Calculations on the removal of one surface atom as SiH2(g) on Si(110), with one H on each top Si atom, after adsorbing 6.4 H per nm² (1.25 nm² cell) with r²SCAN+rVV10 (remark: not checked against measurements; a rebuilt layer, which a real surface needn't reach; an upper bound) yield a ΔE_rem (minimum over sites found, any ligands supplied by the surface) of 2.83 eV.